First-principles data

DD-RSH-CAM run on 4H-SiC [P63mc, hexagonal], Ge dopant on a C site (Ge_C), Wyckoff 2b site, 4-fold coordinated by Si, mean neighbour distance 1.88 Å (remark: a charge may not be stable) finished: E(+2/+1) - E_VBM = 0.19 eV, E_CBM - E(+2/+1) = 3.15 eV
r2SCAN+rVV10+SOC run on Sb_S in free-standing monolayer 1T-SnS2 (remark: such values missed their lab check) finished: E(0/-1) - E_VBM = 1.27 eV, E_CBM - E(0/-1) = 0.68 eV, defect level ε(0/-1) with respect to the vacuum level = -5.84 eV
DD-r2SCAN run on monoclinic Ga2O3, vacant Ga site (Va_Ga), Ga sublattice position coordinated by 4 O atoms, mean separation 1.84 Å, total spin magnetization 1 μB (charge state -2), 0 μB (charge state -3), metastable state of the -3 defect (remark: one charge is never the lowest (negative U); an unsure charge correction) finished: E(-2/-3) - E_VBM = 3.21 eV, E_CBM - E(-2/-3) = 2.33 eV
r2SCAN with HSE06 band edges run on CuAu-ordered GaAlAs2 [P-4m2], Bi on Ga's site, an ordered alloy (remark: spin-orbit coupling matters here, and is left out) finished: E(+1/0) - E_VBM = 0.82 eV, E_CBM - E(+1/0) = 1.03 eV
DD-r2SCAN run on HfSiO4 [I41/amd, tetragonal], Ge dopant on a Hf site (Ge_Hf), most stable geometry for each charge state (remark: not checked against measurements) finished: E(+1/0) - E_VBM = 1.26 eV, shift per unit pressure of the (+1/0) defect level measured from the valence band edge, E_T − E_V = -9 meV/GPa, pressure coefficient of E_C − ε(+1/0) = 33 meV/GPa
DD-RSH-CAM run on ferroelectric LiNbO3, Mo interstitial defect (Mo_i) (remark: a lower state may be missing; less sure for a partly filled d or f shell; the guest may have taken a host atom's site; this method missed its lab check) finished: E(+4/+3) - E_VBM = 3.70 eV, E_CBM - E(+4/+3) = 2.59 eV
DD-r2SCAN run on sapphire (Al2O3), Si dopant on an Al site neighboring a H interstitial defect (Si_Al–H_i), most stable geometry for each charge state (remark: not checked against measurements) finished: E(0/-1) - E_VBM = 7.65 eV, shift per unit pressure of the (0/-1) defect level measured from the valence band edge, E_T − E_V = 24 meV/GPa, pressure coefficient of E_C − ε(0/-1) = 26 meV/GPa
G₀W₀@r2SCAN + r2SCAN relaxation energies run on ZrO2 [P42/nmc], interstitial Ru (remark: a lower state may be missing; less sure for a partly filled d or f shell; the host's gap may be too narrow; not converged with the cell's size; not checked against measurements) finished: E(+3/+2) - E_VBM = 2.25 eV, E(+2/0) - E_VBM = 4.32 eV
G₀W₀@r2SCAN + r2SCAN+rVV10 relaxation energies run on 2H-MoS2, I dopant on a S site (I_S) (remark: not converged with the cell's size; not checked against measurements) finished: E(+1/0) - E_VBM = 1.00 eV
DFT-HSE06 run on h-BN, Mo interstitial defect (Mo_i) (remark: a lower state may be missing; less sure for a partly filled d or f shell; the host's gap may be too narrow; this method missed its lab check) finished: E(+2/+1) - E_VBM = 1.07 eV, E_CBM - E(+2/+1) = 4.45 eV, E(+1/0) - E_VBM = 2.74 eV, E_CBM - E(+1/0) = 2.77 eV
DFT-HSE06 run on a vacancy of Te in free-standing monolayer GaTe (remark: a charge is only barely stable; such values missed their lab check) finished: E(-1/-2) - E_VBM = 2.17 eV, E_CBM - E(-1/-2) = 0.00 eV, defect level ε(-1/-2) with respect to the vacuum level = -3.56 eV
dielectric-dependent range-separated hybrid r2SCAN run on monolayer 1T-ZrS2 (free-standing) containing OH_S (remark: a shallow level, mostly set by the cell's size; depends on the cell's size; such values missed their lab check) finished: E(+1/0) - E_VBM = 2.23 eV, E_CBM - E(+1/0) = 0.63 eV, defect level ε(+1/0) with respect to the vacuum level = -5.28 eV
DD-r2SCAN run on MgO, Li dopant on a Mg site neighboring a vacant Mg site (Li_Mg–Va_Mg), most stable geometry for each charge state (remark: not checked against measurements) finished: E(0/-1) - E_VBM = 1.79 eV, shift per unit pressure of the (0/-1) defect level measured from the valence band edge, E_T − E_V = -10 meV/GPa, pressure coefficient of E_C − ε(0/-1) = 74 meV/GPa
G₀W₀@r2SCAN + r2SCAN relaxation energies run on ZnSe, W interstitial defect (W_i) (remark: a lower state may be missing; spin-orbit coupling matters here, and is left out; less sure for a partly filled d or f shell; the host's gap may be too narrow; not converged with the cell's size; not checked against measurements) finished: E(+1/0) - E_VBM = 2.45 eV
DFT-HSE06 run on GaN, Li dopant on a Ga site (Li_Ga) (remark: the host's gap may be too narrow) finished: E(-1/-2) - E_VBM = 1.07 eV, E_CBM - E(-1/-2) = 2.14 eV
G₀W₀@r2SCAN + r2SCAN relaxation energies run on ferroelectric orthorhombic HfO2, Se dopant on an O site (Se_O), Wyckoff 4a site, coordinated by 3 Hf and 1 O, mean neighbour distance 2.21 Å (remark: an unsure finite-size correction; the host's gap may be too narrow; not converged with the cell's size; not checked against measurements) finished: E(+4/+2) - E_VBM = 1.30 eV
rev-vdW-DF2 run on interstitial vanadium inside the layer in free-standing monolayer 2H-WSe2 (remark: the same atoms are lower as another defect; such values missed their lab check) finished: E(+1/0) - E_VBM = 0.85 eV, E_CBM - E(+1/0) = 0.75 eV, defect level ε(+1/0) with respect to the vacuum level = -4.47 eV, E(0/-1) - E_VBM = 1.74 eV, E_CBM - E(0/-1) = -0.14 eV, defect level ε(0/-1) with respect to the vacuum level = -3.57 eV
DD-RSH-CAM run on hexagonal La2O3 [P-3m1], interstitial N (remark: a lower state may be missing; r2SCAN misplaces the host's 4f levels; a charge may not be stable; the host's gap may be too wide; this method missed its lab check) finished: E(+1/0) - E_VBM = 3.17 eV, E_CBM - E(+1/0) = 3.11 eV, E(0/-1) - E_VBM = 3.39 eV, E_CBM - E(0/-1) = 2.90 eV
DFT-r2SCAN run on AlN, Cd dopant on an Al site (Cd_Al), net spin moment: 1 μB for charge 0, 0 μB for charge -1 (remark: this method missed its lab check) finished: E(0/-1) - E_VBM = 0.63 eV, E_CBM - E(0/-1) = 4.27 eV
HSE06 on r2SCAN geometries run on an extra Ru atom in amorphous Zn2SiO4, mean over cells' lowest sites (remark: not checked against measurements; a learned potential made the glass) finished: E(+4/+3) - E_VBM = 1.11 eV, E(+3/+2) - E_VBM = 2.19 eV, E(+2/+1) - E_VBM = 2.42 eV, E(+1/0) - E_VBM = 3.19 eV
DFT-HSE06 run on C [Fd-3m, cubic], F on a lattice site (F_C), net spin moment: 2 μB for charge -1, 1 μB for charge -2 finished: E(-1/-2) - E_VBM = 5.15 eV, E_CBM - E(-1/-2) = 0.14 eV
G₀W₀@r2SCAN + r2SCAN relaxation energies run on wurtzite BeO [P63mc, hexagonal], Mo dopant on a Be site (Mo_Be) (remark: less sure for a partly filled d or f shell; the host's gap may be too narrow; not converged with the cell's size; not checked against measurements) finished: E(+1/0) - E_VBM = 6.32 eV
r2SCAN+rVV10 run on CO substituting for Te in freestanding monolayer 2H-MoTe2 (remark: such values missed their lab check) finished: E(-1/-2) - E_VBM = 1.52 eV, E_CBM - E(-1/-2) = -0.35 eV, defect level ε(-1/-2) with respect to the vacuum level = -3.55 eV
DD-r2SCAN run on Si, Mn interstitial defect (Mn_i), net spin moment: 5 μB for charge +2, 4 μB for charge +1 finished: E(+2/+1) - E_VBM = 0.30 eV, E_CBM - E(+2/+1) = 0.84 eV [experiment: Si (Fd-3m): defect level above the valence band 0.27 eV (for Mn, double donor, interstitial, activation energy), defect level above the valence band 0.25 eV (for Mn, double donor, +/++, interstitial)]